Relaxed structures from a DFT study of a Si vacancy near the interface of HfO2/SiO2 on Si0.75Ge0.25(001) strained to Si

They can include metastable forms and reference structures, such as a clean host or a free molecule. Learned potentials proposed many of the starting structures, and made any amorphous part.

A periodic cell (Ge22H4Hf33O130Si99, charge -1, net moment 1 μB), relaxed in HSE06:
288
Lattice="10.8885 0 0 0 10.8885 0 1.0626 -0.3853 38.1647" pbc="T T T"
O 2.899 2.683 0.081
O 8.337 8.129 0.144
Si 9.521 9.24 0.25
Si 4.081 3.798 0.267
Si 4.066 9.331 0.317
Si 1.637 1.696 0.377
Si 2.009 6.964 0.364
Si 7.24 6.97 0.429
Si 7.582 1.756 0.581
Si 9.21 3.52 0.579
Si 0.267 8.091 1.535
Ge 2.845 0.005 1.596
Si 5.716 2.728 1.644
Ge 5.62 8.162 1.648
Si 8.643 0.023 1.748
Si 3.067 5.381 1.716
Ge 8.336 5.364 1.751
Ge 0.136 2.696 1.858
Si 4.304 1.367 2.978
Si 9.841 6.742 2.984
Si 1.516 9.476 3.014
Ge 7.066 9.589 2.979
Si 4.368 6.741 3.086
Ge 1.639 4.04 3.193
Si 6.963 4.049 3.151
Si 9.954 1.224 3.354
Si 5.638 0.023 4.345
Si 2.931 8.128 4.318
Ge 8.416 8.125 4.35
Si 8.399 2.667 4.444
Si 5.668 5.436 4.506
Si 0.225 5.459 4.458
Ge 2.925 2.451 4.658
Si 0.506 10.78 4.737
Si 1.555 6.854 5.748
Si 4.154 9.633 5.655
Si 6.944 1.389 5.752
Si 4.275 4.078 5.768
Si 9.708 4.11 5.791
Si 6.976 6.873 5.803
Si 9.736 9.501 5.756
Si 2.471 0.322 6.448
Ge 8.333 0.009 7.101
Si 5.606 2.748 7.105
Ge 2.901 5.474 7.126
Si 5.544 8.289 7.112
Si 11.04 2.789 7.217
Si 8.341 5.503 7.161
Ge 11.028 8.134 7.167
Ge 4.063 1.38 8.291
Ge 1.529 9.752 8.297
Si 9.672 1.405 8.505
Ge 6.922 4.13 8.497
Si 1.491 4.172 8.54
Si 4.255 6.877 8.492
Si 6.934 9.581 8.511
Si 9.654 6.821 8.583
Si 10.994 0.028 9.83
Si 5.55 0.089 9.791
Si 2.892 2.834 9.83
Ge 2.879 8.309 9.807
Ge 8.284 2.74 9.921
Si 5.566 5.514 9.886
Si 11.033 5.504 9.932
Si 8.287 8.229 9.894
Si 1.494 1.435 11.056
Si 9.649 4.145 11.247
Si 1.503 6.917 11.24
Si 6.925 6.861 11.231
Si 4.31 9.612 11.199
Si 6.878 1.377 11.307
Si 4.238 4.162 11.291
Si 9.635 9.595 11.283
Ge 2.899 0.15 12.435
Ge 11.005 2.683 12.494
Ge 8.275 5.515 12.645
Si 2.915 5.613 12.616
Si 11.026 8.242 12.627
Si 8.251 0.023 12.709
Si 5.582 2.781 12.701
Ge 5.615 8.229 12.676
Ge 1.51 4.134 13.807
Si 1.587 9.649 13.817
Si 9.69 1.35 13.999
Si 4.214 1.375 14.013
Si 9.684 6.896 14.024
Si 6.92 4.137 14.103
Si 4.18 6.95 14.133
Ge 6.977 9.56 14.278
Si 0.484 0.229 15.236
Si 2.574 2.556 15.166
Si 10.85 5.245 15.163
Si 8.646 3.002 15.262
Si 3.203 8.815 15.282
Si 4.995 10.46 15.323
Si 5.793 5.794 15.399
Si 8.198 7.873 15.58
O 1.475 1.455 15.672
O 9.748 4.137 15.732
O 7.007 6.794 15.839
H 0.712 5.839 16.29
O 3.01 3.327 16.534
O 8.127 2.238 16.62
H 5.233 -0.007 16.735
O 11.153 10.308 16.659
O 5.114 5.419 16.841
O 2.43 8.7 16.767
O 8.843 8.089 17.094
Si 1.236 9.414 17.615
Si 7.838 2.737 18.124
Si 2.557 3.412 18.075
O 6.438 3.546 18.067
O 1.04 4.018 18.211
Si 5.29 4.667 18.245
O 10.016 5.953 18.164
Si 9.754 7.542 18.323
O 11.176 8.308 18.323
O 9.196 3.508 18.607
O 2.633 1.942 18.721
O 3.796 4.241 18.746
Si 10.474 4.521 18.779
O 1.925 10.3 18.789
O 7.481 1.512 19.099
O 5.917 5.581 19.436
Si 2.031 0.781 19.642
O 9.005 7.785 19.779
O 11.419 1.277 20.042
O 6.647 10.098 20.13
Si 7.515 0.571 20.395
O 10.688 4.724 20.359
O 9.101 0.261 20.628
Si 6.364 5.196 20.945
O 2.9 0.598 20.992
Si 10.372 1.036 21.217
O 7.804 4.542 21.237
Si 9.183 7.996 21.376
Hf 5.988 8.803 21.441
O 5.263 4.173 21.589
O 6.361 6.664 21.657
O 7.04 1.236 21.782
O 3.235 5.774 21.833
O 10.342 8.945 21.795
Hf 9.698 4.469 21.974
O 10.021 2.418 22.064
O 4.15 8.238 22.054
O 9.298 6.577 22.216
O 7.834 8.563 22.195
O 2.842 3.161 22.325
O 1.554 7.72 22.317
Si 3.875 4.383 22.352
O 11.037 0.284 22.493
Si 3.012 7.201 22.54
O 5.414 10.258 22.733
Hf 3.121 1.044 22.899
O 11.266 4.804 23.308
Hf 0.694 9.245 23.297
O 2.594 9.977 23.437
Hf 7.564 6.633 23.481
Hf 6.57 0.852 23.674
O 4.87 1.924 23.731
O 1.584 1.823 23.873
O 3.832 4.609 24.007
O 6.462 5.007 23.99
Hf 10.433 1.548 24.112
O 8.845 4.867 24.105
O 8.402 1.981 24.165
O 3.341 7.218 24.211
O 5.873 7.602 24.22
Hf 1.838 3.832 24.336
Hf 4.441 9.201 24.292
O 11.457 7.832 24.827
Hf 10.417 6.034 24.888
O 8.718 7.433 24.944
O 10.646 10.618 24.901
O 6.227 10.153 25.048
Hf 7.492 3.606 25.182
Hf 5.038 5.912 25.161
O 3.719 0.31 25.253
O 11.006 3.057 25.425
O 1.37 5.483 25.613
O 6.566 1.676 25.678
Hf 4.529 2.17 25.87
O 2.711 3.003 26.05
O 5.577 3.998 26.096
Hf 2.155 7.309 26.179
O 3.711 8.762 26.195
O 6.7 6.255 26.5
O 3.749 6.015 26.676
O 8.618 9.757 26.686
O 9.786 5.99 26.767
Hf 6.833 -0.255 26.913
Hf 8.305 7.567 26.949
O 1.472 0.762 27.033
O 1.288 9.11 27.047
Hf 10.538 10.42 26.96
O 7.985 3.74 27.076
Hf 3.031 10.454 27.095
O 9.942 1.446 27.215
Hf 0.946 2.7 27.329
O 4.702 0.888 27.518
O 6.513 8.818 27.731
Hf 6.517 4.905 28.072
O 1.946 6.888 28.236
O 9.978 7.918 28.191
O 7.27 1.129 28.338
O 10.393 3.903 28.365
O 2.252 3.77 28.488
Hf 8.881 2.485 28.554
O 4.919 3.67 28.645
Hf 3.384 5.457 28.667
O 8.031 6.161 28.717
Hf 9.964 5.845 28.918
O 5.224 6.389 29.014
O 10.633 10.313 29.038
O 2.783 9.7 29.058
Hf 0.836 8.494 29.153
Hf 5.608 1.866 29.376
O 0.932 1.856 29.536
O 7.311 3.45 29.582
Hf 5.786 8.326 29.571
O 5.421 10.473 29.823
O 3.742 1.491 30.065
O 11.075 6.913 30.277
O 9.275 1.844 30.433
Hf 2.372 2.954 30.376
O 2.907 5.083 30.547
O 7.397 8.212 30.554
Hf 3.628 10.35 30.709
Hf 10.907 0.464 30.759
O 9.566 4.616 30.933
O 4.438 8.469 31.076
O 0.904 9.333 31.058
O 5.875 2.462 31.417
Hf 7.947 3.213 31.581
O 1.96 0.813 31.774
O 1.088 3.656 31.844
Si 7.738 8.389 32.123
O 3.542 3.363 32.233
Si 10.606 4.463 32.151
O 7.089 4.895 32.252
Hf 11.185 7.839 32.333
O 2.426 7.184 32.439
O 9.197 7.822 32.366
O 9.902 0.083 32.454
O 7.496 9.929 32.519
Hf 2.544 5.157 32.645
Si 4.853 2.561 32.693
O 7.839 1.681 32.811
O 11.268 5.784 32.785
O 6.534 7.564 32.93
O 3.22 9.805 32.878
O 4.265 1.075 33.023
Si 8.44 0.228 33.124
O 4.762 5.926 33.123
Si 2.754 0.44 33.169
Hf 4.077 7.923 33.159
O 9.8 3.557 33.261
Si 6.411 5.915 33.27
O 5.463 3.246 34.035
O 11.214 8.687 34.116
O 1.941 0.751 34.486
O 2.473 5.171 34.595
O 8.308 0.044 34.742
O 7.234 5.813 34.669
Si 10.024 3.399 34.928
O 3.455 7.564 35.006
O 11.552 2.853 35.249
O 9.302 7.429 35.412
O 3.526 2.471 35.499
O 8.84 2.463 35.456
O 9.669 4.876 35.459
Si 1.989 1.914 35.632
Si 5.151 2.737 35.578
Si 8.525 6.029 35.648
Si 2.475 6.405 35.642
Si 10.792 8.108 35.56
O 6.254 1.526 35.717
Si 7.866 1.199 35.786
O 11.861 6.947 35.89
O 5.466 3.74 36.816
O 10.855 9.171 36.807
O 1.887 1.225 37.083
O 2.857 5.807 37.1
O 7.898 5.965 37.132
H 5.729 9.508 37.241
O 8.214 0.733 37.278
H 10.78 3.512 37.409
O 4.05 7.798 38.051

A periodic cell (Ge22H4Hf33O130Si99, charge -2), relaxed in HSE06:
288
Lattice="10.8885 0 0 0 10.8885 0 1.0626 -0.3853 38.1647" pbc="T T T"
O 2.894 2.692 0.054
O 8.322 8.112 0.117
Si 4.077 3.806 0.27
Si 9.501 9.227 0.258
Si 4.063 9.323 0.312
Si 1.636 1.7 0.374
Si 2.002 6.971 0.364
Si 7.225 6.96 0.442
Si 7.564 1.757 0.571
Si 9.194 3.52 0.565
Si 0.252 8.074 1.536
Ge 2.844 0 1.583
Si 5.716 2.735 1.642
Si 8.599 0.011 1.73
Si 3.067 5.399 1.713
Ge 5.605 8.154 1.663
Ge 0.125 2.704 1.841
Ge 8.328 5.357 1.761
Si 4.317 1.36 2.959
Si 9.835 6.724 3.006
Si 1.506 9.466 2.995
Ge 7.046 9.581 3.003
Si 4.353 6.75 3.119
Si 6.96 4.048 3.172
Ge 1.631 4.062 3.166
Si 9.9 1.223 3.305
Si 2.925 8.164 4.35
Si 5.609 0.015 4.373
Ge 8.411 8.117 4.365
Si 8.402 2.662 4.466
Si 0.228 5.438 4.484
Si 5.655 5.427 4.528
Ge 2.924 2.465 4.582
Si 0.449 10.792 4.649
Si 4.037 9.753 5.706
Si 6.936 1.384 5.769
Si 4.267 4.048 5.786
Si 9.823 3.988 5.842
Si 6.99 6.849 5.824
Si 1.554 6.857 5.761
Si 9.741 9.5 5.761
Si 2.13 0.664 6.35
Ge 8.346 0.013 7.116
Si 5.586 2.719 7.147
Ge 2.892 5.457 7.138
Si 5.516 8.322 7.094
Si 0.393 2.53 7.184
Si 8.401 5.452 7.16
Ge 11.052 8.162 7.191
Ge 4.026 1.34 8.327
Ge 1.552 9.843 8.275
Si 9.704 1.407 8.519
Si 1.496 4.119 8.543
Ge 6.925 4.132 8.488
Si 4.252 6.889 8.482
Si 6.928 9.584 8.513
Si 9.669 6.821 8.575
Si 5.569 0.108 9.807
Ge 2.872 8.337 9.784
Si 10.986 0.01 9.862
Ge 8.296 2.745 9.91
Si 2.929 2.846 9.866
Si 5.569 5.525 9.88
Si 11.046 5.491 9.916
Si 8.292 8.228 9.889
Si 1.501 1.439 11.06
Si 9.655 4.15 11.244
Si 1.517 6.917 11.224
Si 6.929 6.866 11.23
Si 4.319 9.616 11.194
Si 6.907 1.378 11.315
Si 4.255 4.178 11.312
Si 9.633 9.585 11.303
Ge 2.906 0.15 12.438
Ge 11.012 2.689 12.496
Ge 8.283 5.519 12.642
Si 2.927 5.626 12.623
Si 11.036 8.23 12.628
Si 8.264 0.024 12.729
Si 5.604 2.784 12.704
Ge 5.618 8.234 12.678
Ge 1.518 4.141 13.81
Si 1.595 9.645 13.822
Si 4.228 1.378 14.012
Si 9.705 1.354 14.01
Si 9.69 6.894 14.031
Si 6.936 4.141 14.107
Si 4.188 6.957 14.143
Ge 6.976 9.566 14.286
Si 0.499 0.234 15.239
Si 2.585 2.557 15.161
Si 10.858 5.247 15.171
Si 8.661 3.01 15.266
Si 3.213 8.82 15.29
Si 4.998 10.467 15.334
Si 5.806 5.798 15.397
Si 8.199 7.877 15.579
O 1.498 1.452 15.691
O 9.765 4.136 15.763
O 7.016 6.793 15.866
H 0.716 5.845 16.3
O 3.021 3.33 16.538
O 8.129 2.249 16.63
O 11.163 10.317 16.673
H 5.232 -0.002 16.75
O 5.123 5.415 16.845
O 2.441 8.7 16.785
O 8.846 8.097 17.103
Si 1.243 9.416 17.618
Si 7.844 2.743 18.128
Si 2.564 3.415 18.071
O 6.442 3.548 18.104
O 1.047 4.018 18.223
Si 5.291 4.671 18.246
O 10.018 5.959 18.181
Si 9.759 7.55 18.322
O 11.181 8.314 18.339
O 9.2 3.511 18.629
O 2.639 1.948 18.729
O 3.799 4.244 18.756
Si 10.48 4.524 18.778
O 1.927 10.297 18.807
O 7.495 1.513 19.106
O 5.909 5.592 19.443
Si 2.033 0.785 19.64
O 9.009 7.792 19.786
O 11.422 1.285 20.046
O 6.652 10.1 20.137
Si 7.521 0.574 20.398
O 10.694 4.727 20.365
O 9.104 0.26 20.646
Si 6.359 5.199 20.944
O 2.899 0.606 20.997
Si 10.378 1.04 21.22
O 7.801 4.55 21.248
Si 9.182 7.998 21.379
Hf 5.988 8.802 21.437
O 5.259 4.176 21.595
O 6.355 6.665 21.665
O 7.039 1.24 21.785
O 3.231 5.779 21.836
O 10.332 8.952 21.817
Hf 9.698 4.473 21.968
O 10.022 2.42 22.072
O 4.149 8.243 22.06
O 9.3 6.58 22.223
O 7.83 8.56 22.199
O 2.835 3.167 22.329
O 1.551 7.726 22.32
Si 3.871 4.388 22.352
O 11.05 0.291 22.496
Si 3.009 7.206 22.542
O 5.418 10.256 22.734
Hf 3.115 1.05 22.898
O 11.263 4.808 23.312
Hf 0.693 9.252 23.303
O 2.596 9.981 23.442
Hf 7.562 6.632 23.48
Hf 6.568 0.855 23.672
O 4.866 1.925 23.731
O 1.583 1.829 23.881
O 3.829 4.613 24.008
O 6.459 5.007 23.992
Hf 10.432 1.553 24.113
O 8.842 4.87 24.111
O 8.4 1.982 24.168
O 3.338 7.222 24.213
O 5.871 7.603 24.225
Hf 1.835 3.837 24.338
Hf 4.441 9.203 24.291
O 11.454 7.837 24.832
Hf 10.413 6.039 24.888
O 8.714 7.437 24.945
O 10.642 10.621 24.902
O 6.226 10.156 25.05
Hf 7.49 3.609 25.182
Hf 5.036 5.915 25.162
O 3.718 0.313 25.257
O 11.003 3.061 25.428
O 1.366 5.488 25.615
O 6.562 1.679 25.679
Hf 4.526 2.172 25.87
O 2.709 3.007 26.052
O 5.575 4.001 26.097
Hf 2.152 7.313 26.181
O 3.709 8.766 26.196
O 6.696 6.258 26.501
O 3.745 6.017 26.675
O 8.615 9.761 26.688
O 9.784 5.995 26.768
Hf 6.829 -0.25 26.914
Hf 8.302 7.57 26.95
O 1.469 0.765 27.029
O 1.285 9.114 27.049
Hf 10.534 10.423 26.962
O 7.983 3.745 27.076
Hf 3.028 10.456 27.098
O 9.938 1.449 27.216
Hf 0.943 2.702 27.332
O 4.702 0.892 27.519
O 6.506 8.824 27.73
Hf 6.514 4.907 28.072
O 1.949 6.896 28.237
O 9.974 7.923 28.193
O 7.268 1.135 28.338
O 10.39 3.908 28.362
O 2.248 3.775 28.485
Hf 8.879 2.49 28.555
O 4.916 3.675 28.644
Hf 3.382 5.46 28.668
O 8.027 6.166 28.715
Hf 9.96 5.848 28.923
O 5.221 6.393 29.012
O 10.629 10.318 29.037
O 2.78 9.709 29.062
Hf 0.832 8.497 29.157
Hf 5.606 1.872 29.378
O 0.928 1.86 29.527
O 7.309 3.456 29.58
Hf 5.777 8.329 29.57
O 5.422 10.482 29.825
O 3.737 1.497 30.057
O 11.076 6.913 30.273
O 9.277 1.853 30.432
Hf 2.366 2.959 30.375
O 2.904 5.086 30.544
O 7.389 8.205 30.548
Hf 3.63 10.359 30.712
Hf 10.904 0.468 30.761
O 9.56 4.629 30.921
O 4.431 8.476 31.071
O 0.889 9.336 31.059
O 5.865 2.476 31.411
Hf 7.942 3.221 31.585
O 1.954 0.818 31.766
O 1.076 3.661 31.835
Si 10.595 4.47 32.144
Si 7.73 8.386 32.117
O 3.528 3.364 32.23
O 7.081 4.904 32.246
Hf 11.178 7.844 32.343
O 9.892 0.087 32.447
O 2.417 7.188 32.434
O 9.189 7.818 32.354
O 7.491 9.928 32.5
Hf 2.534 5.161 32.648
Si 4.844 2.568 32.691
O 7.823 1.677 32.791
O 11.259 5.787 32.781
O 6.525 7.567 32.926
O 3.211 9.809 32.871
O 4.259 1.075 33.002
Si 8.428 0.228 33.116
O 4.752 5.931 33.114
Si 2.746 0.446 33.165
O 9.779 3.561 33.242
Hf 4.066 7.925 33.165
Si 6.4 5.917 33.271
O 5.453 3.256 34.027
O 11.193 8.694 34.116
O 1.93 0.756 34.476
O 2.468 5.175 34.589
O 8.286 0.043 34.728
O 7.216 5.815 34.668
Si 10.006 3.4 34.92
O 3.439 7.565 34.998
O 11.537 2.855 35.221
O 8.816 2.462 35.422
O 9.651 4.878 35.437
O 9.283 7.427 35.399
O 3.511 2.483 35.47
Si 1.977 1.921 35.627
Si 5.136 2.745 35.576
Si 2.462 6.404 35.647
Si 10.772 8.107 35.564
O 6.232 1.525 35.69
Si 8.508 6.029 35.655
Si 7.843 1.2 35.775
O 11.842 6.939 35.863
O 5.46 3.747 36.806
O 10.844 9.163 36.806
O 1.882 1.233 37.07
O 2.843 5.808 37.095
O 7.885 5.954 37.134
H 5.745 9.484 37.235
O 8.192 0.74 37.259
H 10.733 3.521 37.383
O 4.036 7.803 38.023

A periodic cell (Ge22H4Hf33O130Si99, charge -3, net moment 1 μB), relaxed in HSE06:
288
Lattice="10.8885 0 0 0 10.8885 0 1.0626 -0.3853 38.1647" pbc="T T T"
O 2.895 2.7 0.092
O 8.317 8.121 0.151
Si 4.081 3.814 0.278
Si 9.503 9.23 0.262
Si 4.065 9.328 0.324
Si 1.637 1.704 0.387
Si 2.003 6.97 0.362
Si 7.223 6.962 0.451
Si 7.565 1.758 0.573
Si 9.196 3.522 0.577
Si 0.254 8.073 1.538
Ge 2.846 0.005 1.594
Si 5.72 2.738 1.648
Si 8.601 0.015 1.736
Si 3.067 5.404 1.721
Ge 5.605 8.157 1.674
Ge 8.326 5.358 1.77
Ge 0.123 2.705 1.854
Si 4.32 1.363 2.965
Si 9.836 6.726 3.01
Si 1.505 9.465 2.998
Ge 7.047 9.585 3.008
Si 4.351 6.754 3.127
Si 6.959 4.05 3.18
Ge 1.63 4.066 3.171
Si 9.898 1.226 3.315
Si 5.609 0.017 4.379
Ge 8.411 8.12 4.368
Si 2.924 8.167 4.356
Si 8.399 2.664 4.474
Si 0.227 5.44 4.489
Si 5.653 5.43 4.533
Ge 2.926 2.469 4.585
Si 0.447 10.79 4.652
Si 4.034 9.757 5.709
Si 6.934 1.386 5.775
Si 9.821 3.991 5.846
Si 4.266 4.05 5.791
Si 1.552 6.86 5.765
Si 6.988 6.852 5.827
Si 9.74 9.5 5.765
Si 2.127 0.669 6.341
Ge 8.345 0.014 7.118
Ge 2.889 5.46 7.14
Si 5.513 8.325 7.095
Si 0.39 2.532 7.184
Si 5.583 2.72 7.151
Si 8.398 5.455 7.161
Ge 11.051 8.163 7.195
Ge 4.022 1.339 8.326
Ge 1.551 9.848 8.273
Si 9.701 1.41 8.52
Si 1.492 4.12 8.541
Ge 6.92 4.135 8.489
Si 4.249 6.892 8.484
Si 6.926 9.585 8.512
Si 9.666 6.823 8.575
Si 5.566 0.109 9.805
Ge 2.868 8.341 9.784
Si 10.982 0.01 9.861
Ge 8.289 2.747 9.91
Si 2.925 2.848 9.862
Si 5.565 5.527 9.881
Si 11.042 5.491 9.914
Si 8.287 8.228 9.888
Si 1.496 1.442 11.055
Si 9.648 4.154 11.24
Si 1.512 6.918 11.22
Si 6.927 6.867 11.23
Si 4.319 9.616 11.192
Si 6.901 1.378 11.314
Si 4.25 4.178 11.309
Si 9.626 9.586 11.301
Ge 2.907 0.157 12.428
Ge 11.001 2.689 12.486
Ge 8.28 5.522 12.644
Si 2.92 5.626 12.618
Si 11.029 8.229 12.624
Si 8.255 0.021 12.726
Si 5.598 2.785 12.702
Ge 5.616 8.232 12.678
Ge 1.503 4.143 13.795
Si 1.595 9.647 13.8
Si 4.22 1.382 14.012
Si 9.695 1.355 14.001
Si 9.685 6.899 14.037
Si 6.932 4.14 14.102
Si 4.186 6.95 14.138
Ge 6.971 9.565 14.289
Si 0.493 0.23 15.216
Si 2.57 2.564 15.151
Si 10.851 5.245 15.169
Si 8.65 3.003 15.266
Si 3.205 8.814 15.271
Si 4.988 10.466 15.329
Si 5.801 5.788 15.4
Si 8.193 7.879 15.592
O 1.488 1.449 15.672
O 9.756 4.132 15.745
O 7.007 6.794 15.852
H 0.711 5.838 16.298
O 2.989 3.366 16.509
O 8.112 2.242 16.62
O 11.143 10.293 16.63
H 5.218 -0.008 16.745
O 2.42 8.679 16.748
O 5.133 5.391 16.842
O 8.827 8.095 17.113
Si 1.226 9.4 17.585
Si 7.833 2.72 18.133
Si 2.54 3.429 18.051
O 6.417 3.505 18.104
O 1.027 4.034 18.209
O 9.995 5.956 18.175
Si 5.288 4.651 18.253
Si 9.746 7.546 18.336
O 11.174 8.299 18.308
O 9.187 3.507 18.601
O 2.608 1.943 18.656
O 3.784 4.239 18.739
O 1.914 10.299 18.744
Si 10.459 4.523 18.785
O 7.518 1.478 19.097
O 5.914 5.572 19.435
Si 2.017 0.783 19.584
O 9.029 7.806 19.8
O 11.411 1.275 20.006
O 6.661 10.073 20.118
Si 7.533 0.535 20.397
O 10.671 4.714 20.364
O 9.121 0.227 20.64
O 2.915 0.599 20.908
Si 6.357 5.182 20.948
Si 10.393 1.02 21.208
O 7.788 4.499 21.213
Si 9.174 7.992 21.407
Hf 5.962 8.789 21.437
O 5.241 4.166 21.575
O 6.372 6.639 21.666
O 4.109 8.183 21.747
O 7.049 1.206 21.775
O 3.181 5.751 21.814
O 10.311 8.945 21.88
Hf 9.669 4.448 21.977
O 10.025 2.396 22.051
O 9.286 6.554 22.209
O 7.821 8.541 22.207
O 2.816 3.155 22.271
Si 3.846 4.378 22.326
O 1.559 7.749 22.294
O 11.114 0.289 22.464
Si 3.029 7.224 22.456
O 5.393 10.214 22.738
Hf 3.103 1.048 22.809
O 11.239 4.785 23.29
Hf 0.731 9.25 23.315
O 2.657 9.993 23.439
Hf 7.555 6.646 23.497
Hf 6.571 0.831 23.674
O 4.817 1.857 23.677
O 1.613 1.813 23.875
O 3.822 4.585 23.985
O 6.441 5.009 23.981
Hf 10.446 1.544 24.109
O 8.828 4.865 24.099
O 3.396 7.256 24.115
O 8.411 1.977 24.16
O 5.874 7.623 24.209
Hf 1.822 3.834 24.317
Hf 4.461 9.25 24.394
O 11.466 7.847 24.833
Hf 10.409 6.04 24.867
O 8.742 7.442 24.927
O 10.688 10.627 24.901
O 6.317 10.14 25.025
Hf 5.017 5.924 25.141
Hf 7.468 3.602 25.176
O 3.826 0.236 25.364
O 11.006 3.036 25.413
O 6.514 1.712 25.615
O 1.373 5.486 25.559
Hf 4.49 2.206 25.838
O 2.679 3.037 26.037
O 5.552 4.013 26.1
Hf 2.119 7.297 26.212
O 3.666 8.682 26.204
O 6.709 6.263 26.464
O 3.725 6.001 26.662
O 8.634 9.761 26.703
O 9.838 5.988 26.752
Hf 8.34 7.619 26.947
Hf 10.536 10.409 26.967
Hf 6.693 10.61 26.953
O 1.55 0.756 27.096
O 7.976 3.741 27.063
O 1.307 9.111 27.095
O 9.984 1.444 27.227
Hf 3.131 10.411 27.179
Hf 0.969 2.667 27.329
O 4.657 1.155 27.57
O 6.702 8.709 27.78
Hf 6.535 4.961 28.053
O 1.91 6.854 28.245
O 10.01 7.914 28.191
O 7.253 1.155 28.319
O 10.398 3.891 28.366
Hf 8.872 2.476 28.531
O 2.266 3.752 28.498
O 4.923 3.798 28.703
Hf 3.407 5.447 28.672
O 8.068 6.147 28.71
Hf 10.001 5.842 28.891
O 5.216 6.45 28.991
O 2.778 9.685 29.149
O 10.63 10.314 29.051
Hf 0.839 8.502 29.178
Hf 5.6 1.942 29.334
Hf 5.794 8.364 29.54
O 0.928 1.859 29.571
O 7.311 3.463 29.57
O 5.436 10.503 29.778
O 3.764 1.524 30.112
O 11.066 6.916 30.299
O 9.256 1.843 30.424
Hf 2.367 2.959 30.388
O 2.89 5.1 30.552
O 7.373 8.191 30.579
Hf 3.678 10.385 30.742
Hf 10.894 0.468 30.765
O 9.564 4.608 30.949
O 4.485 8.517 31.12
O 11.733 9.34 31.091
O 5.87 2.51 31.422
Hf 7.936 3.227 31.561
O 1.957 0.815 31.79
O 1.086 3.666 31.862
Si 7.716 8.399 32.136
Si 10.599 4.464 32.167
O 3.53 3.383 32.252
O 7.1 4.919 32.263
Hf 11.158 7.841 32.341
O 2.421 7.202 32.438
O 9.174 7.836 32.398
O 9.89 0.111 32.473
O 7.481 9.948 32.508
Hf 2.531 5.174 32.641
Si 4.85 2.586 32.693
O 7.823 1.703 32.812
O 11.256 5.788 32.803
O 3.226 9.821 32.908
O 4.264 1.095 33.026
O 6.526 7.583 32.974
Si 8.421 0.248 33.118
O 4.76 5.935 33.124
Si 2.752 0.455 33.181
Hf 4.077 7.935 33.156
O 9.805 3.558 33.283
Si 6.408 5.926 33.282
O 5.453 3.267 34.043
O 11.201 8.688 34.132
O 1.94 0.767 34.499
O 2.469 5.181 34.596
O 8.277 0.052 34.737
O 7.22 5.811 34.688
Si 10.017 3.403 34.942
O 3.45 7.574 35.012
O 11.545 2.862 35.271
O 9.291 7.424 35.432
O 3.518 2.492 35.511
O 8.833 2.464 35.465
O 9.656 4.876 35.479
Si 1.985 1.928 35.645
Si 5.141 2.758 35.582
Si 2.475 6.412 35.642
Si 10.783 8.104 35.571
O 6.237 1.54 35.718
Si 8.511 6.027 35.667
Si 7.847 1.207 35.783
O 11.857 6.947 35.901
O 5.462 3.755 36.825
O 10.842 9.164 36.82
O 1.889 1.231 37.092
O 2.859 5.809 37.098
O 7.882 5.959 37.151
H 5.749 9.49 37.25
O 8.188 0.733 37.273
H 10.753 3.536 37.409
O 4.037 7.809 38.046
